First-principles data

CH3 adsorbed on Si-terminated IrSi(011) (axes b < a < c) carrying 7.6 preadsorbed Si per nm², 1.57 nm² surface supercell; r2SCAN+rVV10//rev-vdW-DF2 (remark: the same calculation in rev-vdW-DF2 missed its lab check on clean surfaces); adsorption energy (negative if bound): -2.83 eV; change in adsorption energy from the clean surface (positive if weaker): -0.12 eV
elementary step Rh(CH2CHCH2)3* → Rh(CH2CHCH2)2* + CH2CHCH2* on Rh(111) in the presence of 1.9 preadsorbed CH2CHCH2 per nm², 1.57 nm² surface supercell; rev-vdW-DF2 (remark: this method missed its lab check on clean surfaces' barriers; the barrier may be far too high, as the path may not begin at the reactant's lowest pose; DFT didn't follow the whole path); activation barrier from the adsorbed reactant: 0.71 eV
Zr(NMe2)4 adsorbed on GaN(0001), with OH on three in four of the top Ga atoms and H2O on the rest, molecular adsorption, coverage 0.95 nm⁻²; r2SCAN+rVV10 (remark: not checked against measurements; the slab has an unscreened polarization field; the surface is metastable, as it has a lower form; at best metastable, as a reacted form is lower in r2SCAN+rVV10); adsorption energy (negative if bound): -1.27 eV
amorphous In-Zn oxide (In:Zn = 2:1), O atom (neighbours Zn at 1.95 Å (which has 4 O), Zn at 1.99 Å (4 O), In at 2.14 Å (5 O), In at 2.52 Å (6 O); 3.9 Å from the defect) at an O vacancy (charge +2; the missing O was bonded to 4 In; nearest metals In at 2.3 Å, In at 2.4 Å, In at 2.5 Å, In at 2.8 Å and Zn at 3.4 Å), 1 eV broadening, energy scale calibrated to ZnO's measured peak; LAK with a full core hole on r2SCAN geometries (remark: such values missed their lab check; a learned potential made the glass); onset of the O K-edge absorption (where the cross-section reaches 0.25 Mb): 531.30 eV; centroid of the O K-edge absorption (over 528 to 548 eV): 538.34 eV; peak energy of the O K-edge absorption (1st of 4 peaks): 533.0 eV; peak energy of the O K-edge absorption (2nd of 4 peaks): 536.6 eV; peak energy of the O K-edge absorption (3rd of 4 peaks): 538.1 eV; peak energy of the O K-edge absorption (4th of 4 peaks): 543.4 eV
O-deficient, K-doped monoclinic HfO2 (P21/c), 6.25% of cation sites holding K and 4.69% of O sites empty for charge neutrality, relaxed lattice parameters and positions (zero stress), one Hf30K2O61 SQS, no configurational averaging; r2SCAN meta-GGA (remark: not checked against measurements; the polar phase is strongly distorted); energy relative to the polar Pca21 phase: -50.4 meV per formula unit
the reaction SiFI3* → SiI3* + F* on Si-terminated HfSi(210) (axes b < c < a); harmonic transition-state theory on optB88-vdW//rev-vdW-DF2 (remark: the same calculation in rev-vdW-DF2 missed its lab check on barriers; an adsorbate has partly split; it probably has a faster way to split); log10 of the forward rate constant in s⁻¹ (200 °C): -1.9; log10 of the forward rate constant in s⁻¹ (300 °C): 0.6; log10 of the forward rate constant in s⁻¹ (400 °C): 2.3; log10 of the backward rate constant in s⁻¹ (300 °C, per site at unit coverages): -4.7
C [Fd-3m], interstitial H at the Frank partial of interstitial type, Burgers vector 1/3⟨111⟩, line along ⟨110⟩, fault plane (111), core structure: 5/7 ring, with every atom fourfold, one defect per 10.1 Å of line; r2SCAN meta-GGA (remark: this method missed its lab check in Si); binding energy to the dislocation (positive if they attract, Fermi level 0.14 eV above the valence band): 3.16 eV; binding energy to the dislocation (positive if they attract, Fermi level 3.3 eV above the valence band): 4.72 eV
otherwise H-passivated Si(110) surface, reaction SnH3* + H* → SnH2* + H2(g) (elimination from an adsorbed fragment; the group's H leaves with the other site's H) at two bonded surface atoms (Si-SnH3 and Si-H), 1.25 nm² surface cell; rev-vdW-DF2//r2SCAN+rVV10 (remark: not checked against measurements; the path ends above the lowest product, and the step's own rise may be far lower; the path's product lies well above the lowest); overall barrier (largest rise from any state to a later one, desorption included): 1.70 eV